Calculated properties

At the SevenNet-0 (machine-learned potential) level, Mg3La2LuN3O3 (space group C2/m) shows a lowest ω_opt(Γ) (< 0 if imaginary) of -218.6 1/cm.
According to GGA-PBEsol, AuZn₂Ga (space group P4/mmm, no. 123) has a lowest ω_opt(Γ) (< 0 if imaginary) of 68.15 1/cm, a R(589 nm) of 74.18 %, a real part of the complex refractive index at 589 nm of 2.740, an extinction coefficient κ (λ = 589 nm) of 5.334 and an extinction coefficient κ (λ = 193 nm) of 1.792.
According to SevenNet-0 (machine-learned potential), ordered In₀.₅Ga₁.₅NAs (space group R3m, no. 160) has a lowest ω_opt(Γ) (< 0 if imaginary) of 23.00 1/cm.
At the MACE-MPA-0 (machine-learned potential) level, Ir₅Ni₃ (space group I4̄m2, no. 119) shows a lowest ω_opt(Γ) (< 0 if imaginary) of 96.38 1/cm.
At the HSE level, B1 TlCl ((110) in-plane biaxial strain of +2%, no out-of-plane cell relaxation) shows a lowest ω_opt(Γ) (< 0 if imaginary) of 45.70 1/cm.
According to GGA-PBEsol, RuPt4Ni3 (space group I4/mmm) has a lowest ω_opt(Γ) (< 0 if imaginary) of 85.71 1/cm.
According to PET-OMat-S (machine-learned potential), Fe₂Pt₂MnNi₂ (space group C2/m, no. 12) has a lowest ω_opt(Γ) (< 0 if imaginary) of 110.4 1/cm.
According to r²SCAN, ordered Cd₀.₆Hg₀.₄S₀.₆Te₀.₄ (space group I4̄m2, no. 119) has a lowest ω_opt(Γ) (< 0 if imaginary) of 14.58 1/cm.
At the SevenNet-0 (machine-learned potential) level, RbSeO₂F (space group P2₁/m, no. 11) shows a lowest ω_opt(Γ) (< 0 if imaginary) of 33.41 1/cm.
According to MACE-MPA-0 (machine-learned potential), Ti6Co5Ni (space group Immm) has a lowest ω_opt(Γ) (< 0 if imaginary) of 56.45 1/cm.
At the GGA-PBEsol level, TaAu₆Sb (space group P4/mmm, no. 123) shows a lowest ω_opt(Γ) (< 0 if imaginary) of 38.18 1/cm.
At the GGA-PBEsol level, CaInAsSe (space group R3m, no. 160) shows a lowest ω_opt(Γ) (< 0 if imaginary) of 28.98 1/cm.
According to MACE-MPA-0 (machine-learned potential), CrPt₆Pb (space group P4/mmm, no. 123) has a lowest ω_opt(Γ) (< 0 if imaginary) of 52.61 1/cm.
According to PET-OMat-S (machine-learned potential), ordered HfIrCoIn₀.₅Ga₀.₅ (space group P4̄m2, no. 115) has a lowest ω_opt(Γ) (< 0 if imaginary) of 85.68 1/cm.
According to r2SCAN+D3(BJ), CBrN (space group P4/nmm, no. 129) (at 1 GPa) has a lowest ω_opt(Γ) (< 0 if imaginary) of 76.71 1/cm.
At the PET-MAD-S 1.6 (machine-learned potential) level, MgY₃Al₂ (space group P4/mmm, no. 123) shows a lowest ω_opt(Γ) (< 0 if imaginary) of 93.49 1/cm.
According to r2SCAN+rVV10, ordered FeIr₂Ga₀.₅Al₀.₅ (space group P4/mmm, no. 123) has a lowest ω_opt(Γ) (< 0 if imaginary) of 102.7 1/cm.
At the rVV10 level, ordered ZrS₁.₅Se₀.₅ (space group Cm, no. 8) shows a lowest ω_opt(Γ) (< 0 if imaginary) of 58.17 1/cm.
At the SevenNet-0+D3(BJ) (machine-learned potential) level, C₁₀H₆I₆N₂O₂ (space group P1̄, no. 2) (remark: doubtful: it relaxed to a cell whose proportions differ from the given one's by over 8%) shows a lowest ω_opt(Γ) (< 0 if imaginary) of 22.80 1/cm.
At the PET-OMAD-S (machine-learned potential) level, ordered Cd₀.₁₂₅Mg₀.₃₇₅Zn₀.₅Se (space group P3m1, no. 156) shows a lowest ω_opt(Γ) (< 0 if imaginary) of 18.71 1/cm.
According to MACE-MPA-0 (machine-learned potential), MgCd₂Sc₆Ga₃ (space group C2/m, no. 12) has a lowest ω_opt(Γ) (< 0 if imaginary) of 40.47 1/cm.
According to r2SCAN+D3(BJ), C₂₈H₁₆S₂ (space group P2₁/c, no. 14) (at 1.5 GPa) has a lowest ω_opt(Γ) (< 0 if imaginary) of 23.82 1/cm.
According to GGA-PBEsol, UCoSb₂ (space group P4/nmm, no. 129) (remark: not the ground state) has a lowest ω_opt(Γ) (< 0 if imaginary) of 36.95 1/cm.
According to GGA-PBEsol, ordered YTa₀.₅Nb₀.₅Pb (space group P4̄m2, no. 115) has a lowest ω_opt(Γ) (< 0 if imaginary) of 61.59 1/cm.